First-principles data

When the reaction Ru(acac)3* + O* → Ru(CH3C(O)CHC(CH2)O)(acac)2* + OH* on Ru(0001) precovered with 5.0 O per nm² (1.59 nm² cell, acac: acetylacetonate) is calculated with rev-vdW-DF2 (remark: this method missed its lab check on clean surfaces' barriers), the activation barrier from the separately adsorbed reactants is 0.95 eV.
When CH$_{3}$OH* + O* → CH$_{3}$O* + OH* on Mo(110) predosed to 6.2 O per nm² (A = 1.12 nm²) is calculated with rev-vdW-DF2 (remark: this method missed its lab check on clean surfaces' barriers), the activation barrier from the separately adsorbed reactants is 0.40 eV, the reverse activation barrier from the separately adsorbed products is 0.91 eV and the energy of the transition state less that on the clean surface, both relative to the gas is 0.46 eV.